Computed values

- bare monoclinic-phase ZrO2 (-111) substrate, surface Zr atom (bonded to 6 O, and to Cl of the adsorbate; 1.3 Å below the adsorbate-free surface's top heavy atom; one of 2 alike) beside reacted Cl2 (split into Cl (on O) and Cl (on Zr)), surface coverage 0.75 nm⁻²: HSE06 ΔSCF on r2SCAN+rVV10 geometries (remark: its lab check passed, but had no case like this; other products may be lower; less sure for a transition metal in a compound) ΔE_B(Zr 3d5/2) relative to the substrate line 0.08 eV